Computed values

With transition-state theory on r2SCAN+rVV10, we obtain for the reaction C3H9Si* → CH3* + C2H6Si* at a full inhibitor layer of (dimethylamino)trimethylsilane (bound by SiMe3(NMe2) → SiC3H9* + C2H6N*; 1.1 per nm²) on Ru(0001)-(2×2)-O (0.25 ML, hcp sites) (1.76 nm² cell) (remark: this method missed its lab check on layers' densities and losses; with estimated vibrations) a Arrhenius activation energy of the forward reaction (250 °C) of 0.96 eV, a log10 of the prefactor of the forward reaction in s⁻¹ (250 °C) of 12.9, a log10 of the rate constant of the forward reaction in s⁻¹ (250 °C) of 3.6 and a log10 of the forward rate per site in s⁻¹, ignoring the reverse reaction (250 °C) of 3.6.